DFT results

V3Cr4 (space group #160) | r²SCAN-L | DOS near EF (about ±0.4 eV): 0.871 states/eV per atom
Ti2CSb (space group R-3m), N substituting for C, 1 in 7 | MS1 | DOS near EF (about ±0.4 eV): 0.794 states/eV per atom
LuSc3Nb4Si4 (space group #107) | HSE06 | DOS near EF (about ±0.4 eV): 0.632 states/eV per atom
V3MnGa2C2 (space group #156) | PBEsol | DOS near EF (about ±0.4 eV): 0.651 states/eV per atom | spin polarization P close to the Fermi level: 8.41 % | largest atomic spin magnetic moment: 1.492 Bohr magnetons
A15 Cr | LDA | DOS near EF (about ±0.4 eV): 0.804 states/eV per atom
Ag2Sn (space group P-62m) | r²SCAN | DOS near EF (about ±0.4 eV): 0.297 states/eV per atom
Sc5N4 (space group #166) | HLE17 | DOS near EF (about ±0.4 eV): 0.387 states/eV per atom
1T-HfTe2, Pb-for-Hf substitution, 1 out of 9 | HSE06+D3(BJ) | DOS near EF (about ±0.4 eV): 0.253 states/eV per atom